Y4BiAs2Se in P2/m, neutral V_As (site 1 of 2), 32-atom cell, from the pure elements by DFT (LDA) (remark: doubtful: it includes the strain energy of another functional's geometry) -> E_form 4.16 eV
VAl4O7 in Cmcm, neutral v_Al (site 2 of 2), 48-atom cell, from the pure elements by hybrid DFT (HSE06) (remark: doubtful: it includes the strain energy of another functional's geometry) -> E_form 4.79 eV
HfVMo14 in Cmmm, neutral v_Mo (site 2 of 6), 32-atom cell, from the pure elements by DFT-PBEsol -> E_form 3.66 eV
ScNiNO in Pmmm, neutral O interstitial, 32-atom cell, from the pure elements by hybrid DFT (HSE06) (remark: doubtful: it includes the strain energy of another functional's geometry) -> E_form 1.22 eV
Ca3Zn in Cmcm, neutral Zn_i, 24-atom cell, Ca-rich by r2SCAN+D3(BJ) (remark: doubtful) -> E_form 0.55 eV
Y4Al4O11 in Pm, neutral V_Al (5-fold site), 38-atom cell, from the pure elements by DFT (r2SCAN) -> E_form 2.61 eV
CaPt3B in P-31m, neutral B interstitial, 30-atom cell, from the pure elements by DFT (r2SCAN) -> E_form 0.44 eV
In4Ga4As3Sb5 in Pmm2, neutral As vacancy (site 2 of 3), 32-atom cell, from the pure elements by r2SCAN+D3(BJ) -> E_form 2.91 eV
Sr2In7Ge in P-4m2, neutral V_In (site 3 of 5), 30-atom cell, from the pure elements by PET-MAD-S 1.6 (machine-learned potential) -> E_form 0.15 eV
Y2AuCu4Ga3 in P-4m2, neutral V_Cu (site 1 of 3), 30-atom cell, from the pure elements by DFT (r2SCAN) -> E_form 0.85 eV
InGa7Te2Se6 in P1, neutral V_Se (site 5 of 6), 32-atom cell, from the pure elements by r2SCAN+D3(BJ) (remark: doubtful: it includes the strain energy of another functional's geometry) -> E_form 3.43 eV
MgCdZnO3 in C2/m, neutral Zn-on-Cd antisite, 36-atom cell, from the pure elements by DFT (r2SCAN) -> E_form -0.63 eV
MgCdZn2O4 in I-4, neutral V_Mg, 32-atom cell, from the pure elements by hybrid DFT (HSE06) -> E_form 8.63 eV
Zr6RuSn2 in P-62m, neutral Sn vacancy, 27-atom cell, from the pure elements by SOGGA (remark: doubtful: it includes the strain energy of another functional's geometry) -> E_form 4.10 eV
SnGeSi10 in P3m1, neutral V_Ge, 48-atom cell, from the pure elements by GAM (remark: doubtful: it includes the strain energy of another functional's geometry) -> E_form 3.65 eV
HfZrAu2Ge4 in P4mm, neutral V_Zr, 32-atom cell, from the pure elements by vdW-DF2 (remark: doubtful: it includes the strain energy of another functional's geometry) -> E_form 1.79 eV
MgSc2ZrO in P4/mmm, neutral V_Zr, 40-atom cell, from the pure elements by DFT-PBEsol -> E_form 1.62 eV
Zn4S3Te in P-4m2, neutral S vacancy (site 1 of 2), 32-atom cell, from the pure elements by DFT (LDA) (remark: doubtful: it includes the strain energy of another functional's geometry) -> E_form 4.16 eV
YbNiC2 in Amm2, neutral Yb vacancy, 32-atom cell, from the pure elements by DFT-PBEsol -> E_form 5.20 eV
CdZn7SeTe7 in P1, neutral Te_Zn (site 6 of 7), 32-atom cell, from the pure elements by DFT-PBEsol -> E_form 2.57 eV
VRuCoSi3 in R3m, neutral V interstitial, 24-atom cell, from the pure elements by PET-OMat-S (machine-learned potential) -> E_form -1.41 eV
La2RhAu3Zn4 in P-4m2, neutral La_Au (4-fold site), 30-atom cell, from the pure elements by BEEF-vdW (remark: doubtful: it includes the strain energy of another functional's geometry) -> E_form 1.54 eV
Sc5Te2 in Cmcm, neutral Te_i, 28-atom cell, Sc-rich by DFT (LDA) (remark: doubtful: it includes the strain energy of another functional's geometry) -> E_form 4.04 eV
In5AlAs6 in C2, neutral As-on-In antisite (site 4 of 5), 36-atom cell, from the pure elements by hybrid DFT (HSE06) (remark: doubtful: it includes the strain energy of another functional's geometry) -> E_form 2.13 eV